formula & space group & functional & result \\
\hline
fluorite thorium dioxide & - & r2SCAN + SOC & valence-band spin splitting Δ$_{v}$ 0.00 meV; spin-splitting coefficient α$_{VB}$ 0.00 eV Å; conduction-electron spin splitting 0.00 meV; conduction-band spin-splitting coefficient α 0.00 eV Å \\
lithium hexafluorophosphate (LiPF$_{6}$) & R$\bar{3}$ & r2SCAN + SOC & valence-band spin splitting Δ$_{v}$ 0.00 meV; spin-splitting coefficient α$_{VB}$ 0.00 eV Å; conduction-electron spin splitting 0.00 meV; conduction-band spin-splitting coefficient α 0.00 eV Å \\
Cs4AuIBr2 & P2/m & r2SCAN + SOC & valence-band spin splitting Δ$_{v}$ 0.00 meV; spin-splitting coefficient α$_{VB}$ 0.00 eV Å; conduction-electron spin splitting 0.00 meV; conduction-band spin-splitting coefficient α 0.00 eV Å \\
Na$_{2}$Y$_{3}$AgSe$_{6}$ & C2/m & r2SCAN + SOC & valence-band spin splitting Δ$_{v}$ 0.00 meV; spin-splitting coefficient α$_{VB}$ 0.00 eV Å; conduction-electron spin splitting 0.00 meV; conduction-band spin-splitting coefficient α 0.00 eV Å \\
RbLiGa2Br8 & R-3 & r2SCAN + SOC & valence-band spin splitting Δ$_{v}$ 0.00 meV; spin-splitting coefficient α$_{VB}$ 0.00 eV Å; conduction-electron spin splitting 0.00 meV; conduction-band spin-splitting coefficient α 0.00 eV Å \\
gamma-bismuth triborate & P2$_{1}$/c & r2SCAN + SOC & valence-band spin splitting Δ$_{v}$ 0.00 meV; spin-splitting coefficient α$_{VB}$ 0.00 eV Å; conduction-electron spin splitting 0.00 meV; conduction-band spin-splitting coefficient α 0.00 eV Å \\
SrCa2TeO6 & P21/c & r2SCAN + SOC & valence-band spin splitting Δ$_{v}$ 0.00 meV; spin-splitting coefficient α$_{VB}$ 0.00 eV Å; conduction-electron spin splitting 0.00 meV; conduction-band spin-splitting coefficient α 0.00 eV Å \\
C$_{18}$H$_{18}$OSi & P2$_{1}$ & r2SCAN + SOC & valence-band spin splitting Δ$_{v}$ 0.00 meV; conduction-electron spin splitting 0.00 meV \\
C$_{13}$H$_{14}$Cl$_{2}$SiZr & P$\bar{1}$ & r2SCAN + SOC & valence-band spin splitting Δ$_{v}$ 0.00 meV; spin-splitting coefficient α$_{VB}$ 0.00 eV Å; conduction-electron spin splitting 0.00 meV; conduction-band spin-splitting coefficient α 0.00 eV Å \\
Ag$_{2}$MgO$_{4}$ & I4$_{1}$/a & r2SCAN + SOC & valence-band spin splitting Δ$_{v}$ 0.00 meV; spin-splitting coefficient α$_{VB}$ 0.00 eV Å; conduction-electron spin splitting 0.00 meV; conduction-band spin-splitting coefficient α 0.00 eV Å \\
SrBiF$_{5}$ & Pbcm & r2SCAN + SOC & valence-band spin splitting Δ$_{v}$ 0.00 meV; spin-splitting coefficient α$_{VB}$ 0.00 eV Å; conduction-electron spin splitting 0.00 meV; conduction-band spin-splitting coefficient α 0.00 eV Å \\
C$_{17}$H$_{17}$BrN$_{2}$ & P$\bar{1}$ & r2SCAN + SOC & valence-band spin splitting Δ$_{v}$ 0.00 meV; spin-splitting coefficient α$_{VB}$ 0.00 eV Å; conduction-electron spin splitting 0.00 meV; conduction-band spin-splitting coefficient α 0.00 eV Å \\
Ba$_{2}$SnO$_{2}$Se$_{2}$ & I4/mmm & r2SCAN + SOC & valence-band spin splitting Δ$_{v}$ 0.00 meV; spin-splitting coefficient α$_{VB}$ 0.00 eV Å; conduction-electron spin splitting 0.00 meV; conduction-band spin-splitting coefficient α 0.00 eV Å \\
AuPCl$_{4}$ & P2$_{1}$/c & r2SCAN + SOC & valence-band spin splitting Δ$_{v}$ 0.00 meV; spin-splitting coefficient α$_{VB}$ 0.00 eV Å; conduction-electron spin splitting 0.00 meV; conduction-band spin-splitting coefficient α 0.00 eV Å \\
Ca$_{2}$PBr & R$\bar{3}$m & r2SCAN + SOC & valence-band spin splitting Δ$_{v}$ 0.00 meV; spin-splitting coefficient α$_{VB}$ 0.00 eV Å; conduction-electron spin splitting 0.00 meV; conduction-band spin-splitting coefficient α 0.00 eV Å \\
NaGaP & C2/m & r2SCAN + SOC & valence-band spin splitting Δ$_{v}$ 0.00 meV; spin-splitting coefficient α$_{VB}$ 0.00 eV Å; conduction-electron spin splitting 0.00 meV; conduction-band spin-splitting coefficient α 0.00 eV Å \\
Cs$_{3}$(SeO$_{4}$)F & I4/mcm & r2SCAN + SOC & valence-band spin splitting Δ$_{v}$ 0.00 meV; spin-splitting coefficient α$_{VB}$ 0.00 eV Å; conduction-electron spin splitting 0.00 meV; conduction-band spin-splitting coefficient α 0.00 eV Å \\
Rb2AuAs & Cmcm & r2SCAN + SOC & valence-band spin splitting Δ$_{v}$ 0.00 meV; spin-splitting coefficient α$_{VB}$ 0.00 eV Å; conduction-electron spin splitting 0.00 meV; conduction-band spin-splitting coefficient α 0.00 eV Å \\
TiP2S6 & Fdd2 & r2SCAN + SOC & valence-band spin splitting Δ$_{v}$ 5 meV; conduction-electron spin splitting 0.00 meV \\
Rb2Nb3O5Cl7 & C2/c & r2SCAN + SOC & valence-band spin splitting Δ$_{v}$ 0.00 meV; spin-splitting coefficient α$_{VB}$ 0.00 eV Å; conduction-electron spin splitting 0.00 meV; conduction-band spin-splitting coefficient α 0.00 eV Å \\
Ra$_{2}$ScO$_{3}$Cl & P4/nmm & r2SCAN + SOC & valence-band spin splitting Δ$_{v}$ 0.00 meV; spin-splitting coefficient α$_{VB}$ 0.00 eV Å; conduction-electron spin splitting 0.00 meV; conduction-band spin-splitting coefficient α 0.00 eV Å \\
Cs2KAsO4 & P21/m & r2SCAN + SOC & valence-band spin splitting Δ$_{v}$ 0.00 meV; spin-splitting coefficient α$_{VB}$ 0.00 eV Å; conduction-electron spin splitting 0.00 meV; conduction-band spin-splitting coefficient α 0.00 eV Å \\
CsCdScF$_{6}$ & Imma & r2SCAN + SOC & valence-band spin splitting Δ$_{v}$ 0.00 meV; spin-splitting coefficient α$_{VB}$ 0.00 eV Å; conduction-electron spin splitting 0.00 meV; conduction-band spin-splitting coefficient α 0.00 eV Å \\
Cs$_{2}$CeAc$_{2}$S$_{6}$ & C2/m & r2SCAN + SOC & valence-band spin splitting Δ$_{v}$ 0.00 meV; spin-splitting coefficient α$_{VB}$ 0.00 eV Å; conduction-electron spin splitting 0.00 meV; conduction-band spin-splitting coefficient α 0.00 eV Å \\